Simulation summary

triclinic C16H40As2N2Se6 (space group P-1) was studied in r2SCAN+rVV10, where its volume equals 10.5 Å3/atom.
Within r²SCAN, tetragonal zirconium nickel rhodium boride (Zr2Ni2Rh4B) (space group I4/mmm) is found to have an average Bader volume per Zr atom of 12.2 Å3, an average Bader volume per Ni atom of 12.4 Å3, an average Bader volume per Rh atom of 16.8 Å3 and an average Bader volume per B atom of 6.2 Å3.
Within r²SCAN, Y2ScZrP4 (space group P2/m) is found to have a second-order elastic constant C44 of 89.8 GPa, a second-order elastic constant C55 of 89.6 GPa, a second-order elastic constant C66 of 72.7 GPa, a second-order elastic constant C15 of -22.9 GPa, a second-order elastic constant C25 of 22.6 GPa and a second-order elastic constant C35 of -0.6 GPa.
orthorhombic Li6NBr3 (space group Ibca) was studied in r²SCAN, where its N 2p orbital occupancy per atom equals 5.0, its centre of gravity of the occupied N 2p states with respect to the top of the valence band equals -0.17 eV, its Br 4p orbital occupancy per atom equals 5.7 and its centre of gravity of the occupied Br 4p states with respect to the top of the valence band equals -3.51 eV.
rhombohedral potassium barium gold hydride (KBaAu3H6) (space group R3) was studied in r²SCAN, where its m*_DOS (electrons) equals 0.63 m₀, its Nc at 300 K equals 1.2e+19 cm^-3, its energy offset of the second conduction band from the first equals 0.55 eV, its effective mass of a hole (m*h) equals 4.7 m₀, its mh* (DOS) equals 6.3 m₀ and its effective density of states in the valence band at 300 K equals 4e+20 cm^-3.
Y6RuI10 (space group P-1) was studied in r2SCAN+rVV10, where its second-order elastic constant C11 equals 45.5 GPa, its second-order elastic constant C12 equals 10.0 GPa, its second-order elastic constant C13 equals 9.4 GPa, its second-order elastic constant C22 equals 44.8 GPa, its second-order elastic constant C23 equals 10.8 GPa and its second-order elastic constant C33 equals 41.3 GPa.
monoclinic silver tin telluride (Ag3Sn4Te8) (space group C2/m) was studied in r2SCAN+rVV10, where its N(EF) including spin-orbit coupling equals 0.38 per eV per atom.
Within r2SCAN+U, Ca2CoSbO6 (space group P21/c) is found to have a net magnetization of 0.00 μB/atom.